DFT results

harmonic transition-state theory on optB88-vdW//rev-vdW-DF2 run on the reaction Si2H6* → SiH3SiH2* + H* on Mo(110) precovered with 10.7 O per nm², 1.12 nm² cell (remark: the same calculation in rev-vdW-DF2 missed its lab check on clean surfaces' barriers; the layer has a lower arrangement that the search missed; the barrier may be too low, as DFT didn't follow the whole path; any barrier to entering the layer is left out) finished: log10 of the reaction probability per collision from the gas (300 °C, if the layer doesn't block it) = -0.1
harmonic transition-state theory on r²SCAN+rVV10//rev-vdW-DF2 run on reaction Ru(EtCp)2* → Ru(cyclo[C(CHCH3)CHCHCHCH])(EtCp)* + H* on Ru(0001) precovered with 5.0 H per nm², 1.59 nm² of surface per periodic cell (remark: the same calculation in rev-vdW-DF2 missed its lab check on clean surfaces' barriers; the search may have missed a lower arrangement of the layer; any barrier to entering the layer is left out; may be too fast, as any rise to the separated fragments isn't counted) finished: log10 of the reaction probability per collision from the gas (300 °C, if the layer doesn't block it) = 0.0